Crystal	Space group	Case	Method	Remark	Result
vacancy-compensated Zn-doped Pca2₁ Hf0.5Zr0.5O2, Zn on 3.12% of cation sites and vacancies on 1.56% of O sites	-	(111) thin film under 0% biaxial strain, one quasirandom Zr16Hf15ZnO63 supercell	r²SCAN+rVV10	-	average anion off-centring along the polar direction, relative to the fluorite sites 0.270 Å
amorphous In-Ga-Zn oxide (In:Ga:Zn = 3:2:1)	-	O atom (bonded to 3 In; 1.90 Å from the defect) at interstitial H (charge +1; as a hydroxyl; nearest metals Ga at 2.4 Å, In at 2.5 Å, In at 2.8 Å, In at 2.9 Å and In at 3.0 Å)	DFT (r2SCAN)	such values missed their lab check; a learned potential made the glass	C_Q(¹⁷O) 3.61 MHz; electric-field-gradient (EFG) asymmetry η 0.38
hydroxylated α-cristobalite SiO2(101) (single silanols, 4.9 OH/nm²)	-	band of the symmetric Al-C stretch of CH3 bonded to Al (the lower in wavenumber of 2 such; one mode per cell) at the reacting site after the step O-SiMe3* + Al2Me6 → O-Al2Me5* + SiMe4 (earlier: SiMe3(NMe2) binds at O-H and loses NMe2 as HNMe2), supercell cross-section 1.6 nm²	rev-vdW-DF2	such values missed their lab check in r2SCAN+rVV10; the product may have lower forms; less sure, as it couples to atoms that were held	harm. freq. 529 cm-1
beta-Si3N4	P63/m	Ag on Si's site, charge 0, spin 3/2, about Cs symmetry, nucleus: Si with 4 N at 1.67 to 1.75 Å, 3.61 Å from the atom with the most spin, mean of 2 alike	PBEsol on HSE06 geometries	the isotropic part lacks core polarization	²⁹Si isotropic hyperfine coupling constant 2.02 MHz; ²⁹Si dipolar hyperfine coupling T (A∥ = a_iso + 2T) 0.23 MHz
amorphous In-Ga oxide (In:Ga = 1:5)	-	O atom (bonded to 1 In and 2 Ga at 1.81 to 2.25 Å), defect-free, quenched sample 8	r²SCAN with semicore states	such values missed their lab check; a learned potential made the glass	C_Q(¹⁷O) 5.35 MHz
non-crystalline Ga-Zn oxide of metal composition Ga:Zn = 5:1	-	Ga atom (bonded to 4 O; 3.38 Å from the defect) at an O vacancy (charge +2; the missing O was bonded to 3 Ga; nearest metals Ga at 1.7 Å, Ga at 2.4 Å, Ga at 2.7 Å, Ga at 2.9 Å and Ga at 3.2 Å)	LAK on r²SCAN geometries	such values missed their lab check; a learned potential made the glass	quadrupole interaction constant C_Q of the ⁷¹Ga nucleus 13.7 MHz
a shorted capacitor of tetragonal (P4mm) PbTiO3 (001) between SrO-ended SrRuO3(001) electrodes	-	17 cation planes thick, ending in TiO2, cubic perovskite SrRuO3 strained to fit the film, abrupt single-domain model, with Nb in place of all the outermost cations at its top interface, polarized away from the top interface, reached by spontaneous reversal from the opposite polarity	r²SCAN+rVV10	not checked against measurements; sensitive to the k-mesh; carriers spilled into the film in r2SCAN+rVV10, so barriers and fields reflect a pinned band edge, not the interface; electrons in the film probably pin an interface's barrier; sensitive to spin in the reference capacitor; a band edge is near the Fermi level in r2SCAN+rVV10, so carriers may spill into the film in the reference capacitor	shift of the top interface's electron barrier from the stoichiometric interface's (with the stoichiometric capacitor polarized the opposite way) 0.30 eV
chlorinated α-Al2O3(0001), with 5.1 terminal Cl and 5.1 bridging OH per nm²	-	reaction O-H* + ZrCl4 → O-ZrCl3* + HCl (first ligand exchange), 1.37 nm² cell	HSE06-D3(BJ)//r²SCAN+rVV10	not checked against measurements	reactant adsorption energy (negative if bound) -0.55 eV; reaction energy from separated reactants to separated products 1.06 eV; ΔE_rxn (separated reactants → separated products, best site found) 0.79 eV; energy change on going from infinitely separated reactants to surface-bound products, before any desorb 1.32 eV
the aqueous cleavage of the Si-O bond of Si(OSiH3)F2-OSiH3 (a cluster model of SiO2) by acid hydrolysis with H3O⁺	-	2 further explicit waters, etchant at 1 mol/L, an alternative to the lowest path found, associative path	LC-ωPBE-D3(BJ)/SMD//B3LYP-D4	this method missed its lab check; probably too high, as the hydronium must stay beside the bond	free energy of activation ΔG_act (25 °C, max. rise from reactants or any prior minimum) 83.2 kJ mol⁻¹
atomic chlorine on Mo(111)	-	1.9 chlorine atoms per square nanometre, energetically most favourable site	rev-vdW-DF2	-	frequency ν of the softest of the three localized Cl modes with the host held fixed 63 cm-1; middle of three vibrational eigenfrequencies with only the Cl atom free to move 79 cm-1; highest of the three Cl normal-mode frequencies in a rigid host 237 cm-1
Al1 Mo3	Pm-3n	Pd dissolved, Δμi ≤ 0 and vacancy E_f ≥ 0 as the only bounds on the rich limits, no limits from other compounds	DFT (r2SCAN)	this method missed its lab check; this route is in doubt	equilibrium activation energy Q for diffusion via Mo vacancies in the Mo-rich limit, measured from its lowest-energy site 6.32 eV; Q (V_Mo mechanism, equilibrium, Al-rich, from the most stable site) 5.47 eV
prereaction complex for gas-phase formation of Sn(OOH)Cl and HCl from SnCl2 and H2O2 by protonolysis	-	calculated as a singlet	ωB97M-V//ωB97X-D3(BJ)	not checked against measurements	ΔH(298 K) relative to separated reactants -67.9 kJ mol⁻¹
an extra Cl atom in amorphous TaC	-	in one cell, at the most stable site, with nearby atoms Ta 2.44, Ta 2.56, Ta 2.64, C 2.69 Å away	DFT (r2SCAN)	a most stable site has a host atom moved to another place, and a lower one may have been missed; a learned potential made the glass	q_Bader(Cl) -0.70 e; estimated chlorine partial volume v_Cl 19.4 Å^3; Δr_max over all host atoms (found for Ta) 2.53 Å
an O vacancy near the interface of amorphous SiO2 on β-Ga2O3(-201)	-	3.0 Å into the amorphous SiO2 from interface 1, at a site bonded to 2 Si	HISS	one site in one model; not converged with the cell's size; the same calculation in HSE06 missed its lab check	E(+2/0) − EV(β-Ga2O3) 3.57 eV
amorphous oxide with a metal composition of In:Ga:Zn = 10:1:1	-	O atom (bonded to 3 In at 2.09 to 2.21 Å) (the higher in coupling of 2 such), quenched structure 5, no defects	r²SCAN with semicore states	such values missed their lab check; a learned potential made the glass	C_Q(¹⁷O) 4.71 MHz
NbN	Fm-3m	under a constant hydrostatic pressure of 8 GPa, in tension along [100], other stresses relaxed, stress and strain counted from the hydrostatic state	DFT (r2SCAN)	in r2SCAN the structure is unstable, or nearly so, even before it's strained	minimum Nb–N distance at maximum stress among atoms that are neighbors in the unstrained crystal 2.14 Å; maximum Nb–N bond length at peak stress (bonds as defined in the unstrained crystal) 2.46 Å